Calculated properties

isolated neutral Nb–Os atom pair, lowest electronic state found, head-on collision, by centre-of-mass energy by scalar-relativistic LDA (remark: not checked against measurements) -> distance of closest approach at 300 eV 0.940 Å, distance of closest approach at 1000 eV 0.713 Å, distance of closest approach at 3000 eV 0.524 Å